Within DFT-HSE06, Y on Al's site next to interstitial H in wurtzite AlN (P63mc) (charge 0, spin 1/2, about Cs symmetry, nucleus: Al with 4 N at 1.87 to 1.89 Å, 4.08 Å from the atom with the most spin) (remark: this charge is never the stable one; the isotropic part lacks core polarization) is found to have an isotropic ²⁷Al hyperfine coupling a of 14.7 MHz and an axial ²⁷Al hyperfine coupling b (A∥ = a + 2b) of 1.50 MHz.